Calculated properties

Crystal	Case	Functional	Remark	Result
gaseous CrO2Br	name: bromodioxochromium	binary-encounter-Bethe (BEB) theory on Hartree-Fock orbitals with an ωB97M-V threshold	not checked against measurements; its ionization threshold is unsure; Hartree-Fock's electronic state may differ from DFT's	maximum total electron ionization cross section σ<sub>max</sub> 8.69 Å²; electron energy at the ionization cross section maximum 83 eV
gaseous TiClBr2	name: dibromochlorotitanium	binary-encounter-Bethe (BEB) theory on Hartree-Fock orbitals with an ωB97M-V threshold	not checked against measurements; its ionization threshold is unsure; Hartree-Fock's electronic state may differ from DFT's	maximum total electron ionization cross section σ<sub>max</sub> 14.0 Å²; electron energy at the ionization cross section maximum 66 eV
gaseous GeCl2I2	name: dichlorodiiodogermane	binary-encounter-Bethe (BEB) theory on Hartree-Fock orbitals with an ωB97M-V threshold	not checked against measurements	maximum total electron ionization cross section σ<sub>max</sub> 18.4 Å²; electron energy at the ionization cross section maximum 62 eV
gaseous TiCpMe3	name: (cyclopentadienyl)trimethyltitanium	binary-encounter-Bethe (BEB) theory on Hartree-Fock orbitals with an ωB97M-V threshold	not checked against measurements; Hartree-Fock's electronic state may differ from DFT's	maximum total electron ionization cross section σ<sub>max</sub> 23.3 Å²; electron energy at the ionization cross section maximum 74 eV
gaseous GeCl3	name: trichlorogermyl radical	binary-encounter-Bethe (BEB) theory on Hartree-Fock orbitals with an ωB97M-V threshold	-	maximum total electron ionization cross section σ<sub>max</sub> 11.9 Å²
gaseous Ge(NHMe)4	name: tetrakis(methylamino)germane	binary-encounter-Bethe (BEB) theory on Hartree-Fock orbitals with an ωB97M-V threshold	not checked against measurements	maximum total electron ionization cross section σ<sub>max</sub> 24.0 Å²; electron energy at the ionization cross section maximum 76 eV
gaseous OsOF	name: fluorooxoosmium	binary-encounter-Bethe (BEB) theory on Hartree-Fock orbitals with an ωB97M-V threshold	not checked against measurements; its ionization threshold is unsure; Hartree-Fock's electronic state may differ from DFT's	maximum total electron ionization cross section σ<sub>max</sub> 7.06 Å²; electron energy at the ionization cross section maximum 92 eV
gaseous Co(allyl)(CO)2	name: (allyl)dicarbonylcobalt	binary-encounter-Bethe (BEB) theory on Hartree-Fock orbitals with an ωB97M-V threshold	not checked against measurements; its ionization threshold is unsure; Hartree-Fock's electronic state may differ from DFT's	maximum total electron ionization cross section σ<sub>max</sub> 15.7 Å²; electron energy at the ionization cross section maximum 89 eV
gaseous CoI2	name: cobalt diiodide	binary-encounter-Bethe (BEB) theory on Hartree-Fock orbitals with an ωB97M-V threshold	not checked against measurements; Hartree-Fock's electronic state may differ from DFT's	maximum total electron ionization cross section σ<sub>max</sub> 13.1 Å²; electron energy at the ionization cross section maximum 56 eV
gaseous SiF2ClBr	name: bromochlorodifluorosilane	binary-encounter-Bethe (BEB) theory on Hartree-Fock orbitals with an ωB97M-V threshold	not checked against measurements	maximum total electron ionization cross section σ<sub>max</sub> 10.1 Å²; electron energy at the ionization cross section maximum 82 eV
gaseous CF3CH=CF2	name: 1,1,3,3,3-pentafluoropropene	binary-encounter-Bethe (BEB) theory on Hartree-Fock orbitals with an ωB97M-V threshold	-	maximum total electron ionization cross section σ<sub>max</sub> 9.09 Å²
gaseous InH	name: indium monohydride	binary-encounter-Bethe (BEB) theory on Hartree-Fock orbitals with an ωB97M-V threshold	not checked against measurements	maximum total electron ionization cross section σ<sub>max</sub> 5.26 Å²; electron energy at the ionization cross section maximum 59 eV